Computed values

* Ga2Al2NAs3 (Cm): HSE06 calculated band gap 0.25 eV
* CsScMnI6 (P312), +3% biaxial strain in the (0001) plane: HSE06 calculated band gap 3.16 eV